Simulation summary

Compound  Space group  Method  Result
Ba5In4Te4S7  #44  r²SCAN+rVV10  band gap pressure coefficient 27.8 meV/GPa; calculated bandgap volume deformation potential αV -1.00 eV; calculated dE_g^dir/d ln V -1.00 eV; bulk modulus (K) 36.1 GPa
RuI2Br  Amm2  r²SCAN+rVV10  solar absorptance αs (opaque) 70 %; visible transmittance T_vis at a film thickness of 10 nm 48 %; spectral width of the indefinite-permittivity range 0.00 eV; mean ε2 over 800–2500 nm (interband only, no Drude term) 2.3
AlRhF6  #148  hybrid DFT (HSE06)  calculated energy band gap 4.38 eV
FeCu2Zn8  #12  DFT (r2SCAN)  maximum sphere-projected spin moment 2.50 Bohr magnetons
Sc5Fe2Ag  #140  DFT (r2SCAN)  saturation magnetization 0.10 T; spin polarization P at the Fermi energy -34 %
C9H16BNS  #9  r²SCAN+rVV10  volume per atom 9.0 A^3/atom
RbBrF2  #166  DFT (r2SCAN)  electron density-of-states effective mass 1.3 m_0; effective density of states at the conduction band edge at 300 K 3.6e+19 per cm³; energy separation between the two lowest conduction bands 2.83 eV; hole mass 5.8 m_0; density of states effective mass of holes 8.2 m_0; NV (300 K) 5.9e+20 per cm³
LiZnP  F-43m  r²SCAN shifted to the HSE06 gap  absorption coefficient at 589 nm from direct transitions 0.00 per μm; limiting efficiency of a 0.5-micrometre-thick solar cell based on the direct absorption spectrum 6.8 %
WFe4Al  #216  DFT (r2SCAN)  magnitude of ms(W) with SOC 0.67 Bohr magnetons; magnitude of ms(Fe) with SOC 2.42 Bohr magnetons; net spin magnetic moment including spin–orbit interaction 8.43 μB per formula unit
Ag9Zn2Ga  #123  DFT (r2SCAN)  R at λ = 450 nm 81 %; R at λ = 550 nm 84 %; R at λ = 633 nm 86 %; R at λ = 650 nm 87 %
Y4Rh7As6  #229  DFT (r2SCAN)  DOS at EF 0.40 per eV per atom
K3NaIn2Br6  #12  r²SCAN+rVV10 shifted to the HSE06 gap  refractive index approximately perpendicular to (001) at a wavelength of 589 nm 1.93; n (E ∥ b, λ = 589 nm) 1.94; refractive index for 589 nm light polarised at an angle of 6° to the a-axis 1.94
BaNi2Zn3  #63  DFT (r2SCAN)  nearest-neighbour bond length d(Ni–Zn) 2.45 Å; nearest-neighbour bond length d(Ba–Zn) 3.21 Å
K10Be4O9  #2  DFT (r2SCAN)  conduction-band effective mass 18° off the ac-plane normal 0.45 m_0; effective mass of electrons at an angle of 15° to [10−1] 0.48 m_0; effective mass of electrons at an angle of 29° to [1−10] 0.51 m_0
LaIn2  Fd-3m  DFT (r2SCAN)  lightness (L*) 80; CIELAB a* 4; b* (CIELAB color) 3; C* 5
LaMgIn6  #123  DFT (r2SCAN)  volume per atom 25.9 A^3/atom
Sr3Mg2Ga4  #12  DFT (r2SCAN)  imaginary part of the interband dielectric function at 0.5 eV 39; imaginary part of the interband dielectric function at 0.75 eV 27; imaginary part of the interband dielectric function at 1 eV 26; imaginary part of the interband dielectric function at 1.25 eV 20; imaginary part of the interband dielectric function at 1.5 eV 18; imaginary part of the interband dielectric function at 2 eV 21
NiPtGa4  #123  DFT (r2SCAN)  average Bader charge of Ni -0.69 e; average Bader charge of Pt -1.31 e; average Bader charge of Ga 0.50 e
Na2CeThSe4  P2/m  r²SCAN+rVV10  nearest-neighbour bond length d(Th–Se) 2.94 Å; nearest-neighbour bond length d(Na–Se) 2.98 Å; nearest-neighbour bond length d(Ce–Se) 2.99 Å
RaCaMgP2  #36  r²SCAN+rVV10 shifted to the HSE06 gap  calculated absorption threshold measured from the band-gap energy 0.64 eV; photon energy hν at the 10 per micron onset of direct absorption 2.53 eV; absorption coefficient at 589 nm from direct transitions 1.6 per μm; limiting efficiency of a 0.5-micrometre-thick solar cell based on the direct absorption spectrum 19.1 %
CrO(SeO4)  #2  DFT (r2SCAN)  elastic stiffness C45 20.4 GPa; elastic stiffness C46 17.1 GPa; elastic stiffness C56 14.2 GPa
Y2MgPd3Ge4  #115  DFT (r2SCAN)  imaginary part of the interband dielectric function at 0.5 eV 68; imaginary part of the interband dielectric function at 0.75 eV 45; imaginary part of the interband dielectric function at 1 eV 27; imaginary part of the interband dielectric function at 1.25 eV 19; imaginary part of the interband dielectric function at 1.5 eV 17; imaginary part of the interband dielectric function at 2 eV 15
RbLi6NbO6  #166  hybrid DFT (HSE06)  calculated energy band gap 5.33 eV
Mg2NbB6  #191  DFT (r2SCAN)  shear modulus of elasticity 190 GPa; modulus of elasticity in tension 433 GPa; Poisson ratio 0.14; density ρ 4.09 g/cm3; bulk modulus (K) 198 GPa; A^U 0.20